When Ba2AlIn3Se4Te4 [Pm] is calculated with PBEsol+D3 (remark: doubtful: it includes the strain energy of another functional's geometry), the energy of mixing from BaAl2Se2Te2 and BaIn2Se2Te2 in the Cccm structure is 4.017 meV/atom.